monoclinic ZrO₂ (P21/c), epitaxially strained to the (101) plane of the polar phase at +3% biaxial strain, in its own lowest-energy orientation
functional: r²SCAN
remark: not checked against measurements
mean static permittivity (at fixed strain): 20.5
static permittivity normal to the film (at fixed strain, with its long axis at about 45° to the film's normal, its twofold axis in the film's plane and the normal within its obtuse angle): 21.7
mean optical permittivity: 4.98
lowest principal static permittivity (at fixed strain): 17.1
middle principal static permittivity (at fixed strain): 21.2
highest principal static permittivity (at fixed strain): 23.2

W (110), bare, reaction Hf(OtBu)4 → C16H35HfO4* + H* (by C-H scission; Hf(OtBu)4 = tetrakis(tert-butoxo)hafnium), in-plane cell area 1.48 nm², pressure of the gas 10 Pa
functional: transition-state theory on r²SCAN+rVV10
remark: this method missed its lab check on sticking probabilities
log10 of the net rate per site in s⁻¹, ignoring competing reactions (150 °C): 4.1
log10 of the net rate per site in s⁻¹, ignoring competing reactions (250 °C): 4.0
log10 of the net rate per site in s⁻¹, ignoring competing reactions (350 °C): 4.0
log10 of the net rate per site in s⁻¹, ignoring competing reactions (450 °C): 4.0

hydroxylated α-cristobalite SiO₂(101) (single silanols, 4.9 OH/nm²), band of the C-C stretch of CH bonded to two C and Hf (mixed with the bend of CH bonded to two C and Hf; the 2nd highest in wavenumber of 3 such; 6 modes per cell) at the reacting site after the step O-H* + Hf(MeCp)2Me(OMe) → O-Hf(MeCp)2(OMe)* + CH4, A_cell = 1.6 nm²
functional: rev-vdW-DF2
remark: not checked against measurements; the product may have lower forms
infrared intensity (per cell, field normal to the surface): 3.1 km/mol

H-covered Si(100)-p(2×1) with all dimers doubly occupied (one H per dimer Si), C atom (in C2H6N; bonded to 3 H and N; one of 2 alike) of reacted Sn(NMe2)4 (split into C6H18N3Sn (on Si) and C2H6N (on Si)), coverage 0.85 × 10¹⁴ cm⁻²
functional: r²SCAN on r²SCAN+rVV10 geometries
remark: other products may be lower
Bader charge of C (ground state): 0.35 e
Bader charge of C (with the core hole, counting its charge): -0.80 e
adsorbate's gain of Bader electrons with the core hole (which overstates the charge transfer): 0.17

initially clean Ge(100)-p(2×2) with buckled dimers after adsorption of 1.6 HF molecules per nm², A = 1.28 nm² per surface cell
functional: r²SCAN+rVV10
remark: this method missed its lab check on level shifts
highest occupied level of the slab (relative to vacuum): -5.56 eV
lowest unoccupied level of the slab (relative to vacuum): -4.81 eV

Mo-site Ru in free-standing 2H-MoS₂ single layer
functional: HSE
remark: such values missed their lab check
transition level above valence band (+1/0): 0.90 eV
transition level below conduction band (+1/0): 1.32 eV
transition level relative to the vacuum level (+1/0): -5.47 eV
transition level above valence band (0/-1): 2.12 eV
transition level below conduction band (0/-1): 0.10 eV
transition level relative to the vacuum level (0/-1): -4.26 eV

the gas-phase dissociative ionization e⁻ + Mo(EtCp)(CO)2(NO) → Mo(CO)2(NO) + EtCp⁺ + 2 e⁻
functional: ωB97M-V//ωB97X-D3(BJ)
remark: not checked against measurements; the double hybrid and the other functionals disagree; a ground state's spin is unsure
thermochemical threshold energy at 0 K: 13.06 eV

the aqueous cleavage of the Si-O bond of Si(OH)3-OSi(OH)3 (a cluster model of SiO2) by HF2⁻, 3 further explicit waters, etchant at 1 mol/L, an alternative to the lowest path found, associative path
functional: ωB97M-V/SMD//B3LYP-D4
remark: this method missed its lab check
Gibbs energy barrier at 25 °C (largest rise from the reactants or any minimum reached first): 46.9 kJ/mol

the Al vacancy on Al-terminated D022 Al3Nb(101), ideal cut, lowest-energy termination
functional: GGA-PBEsol
remark: not checked against measurements; this ideal face wouldn't be stable in equilibrium
effective formation energy (against the bulk, stoichiometric crystal at 300 °C): -0.41 eV

O vacancy with added F near the interface of HfO2/SiO2 on Si0.75Ge0.25(001) strained to Si, in amorphous SiO₂, 0.1 Å from interface 1, where SiO₂ meets the top (001) surface of Si₀.₇₅Ge₀.₂₅
functional: r²SCAN
remark: one site in one model; not checked against measurements
binding energy (positive if bound) relative to a free F atom (charge 0 before and after): 4.05 eV
binding energy (positive if bound) relative to a free F atom (charge -1 before and after): 6.38 eV
binding energy (positive if bound) relative to a free F atom (Fermi level at the VBM of Si0.75Ge0.25): 4.46 eV
binding energy (positive if bound) relative to a free F atom (Fermi level at mid-gap of Si0.75Ge0.25): 4.18 eV
binding energy (positive if bound) relative to a free F atom (Fermi level at the CBM of Si0.75Ge0.25): 4.47 eV

the reaction SiCl2I* → SiCl2* + I* on Si-terminated NbSi2(10-12)
functional: rev-vdW-DF2
Si-I distance in the transition state (breaking bond): 3.32 Å
magnitude of the transition state's imaginary frequency (rigid slab): 47 cm-1
net Bader charge on the adsorbate in the transition state: -0.53 e
zero-point correction to the forward barrier: -0.01 eV

amorphous InGaZnO4 (cooled at 270 K/ps), O atom (bonded to 2 In and 2 Ga; 3.32 Å from the defect) at an O vacancy (charge 0; the missing O was bonded to 2 In and 1 Zn; nearest metals Zn at 1.7 Å, In at 1.8 Å, In at 2.3 Å, Ga at 3.2 Å and Ga at 3.2 Å)
functional: r²SCAN
remark: not checked against measurements; a learned potential made the glass; with the core hole its sign may differ
initial-state O 1s binding-energy shift (relative to its element's mean in the defect-free film): 0.44 eV
initial-state O 1s binding-energy shift (relative to the same atom without the defect): -0.01 eV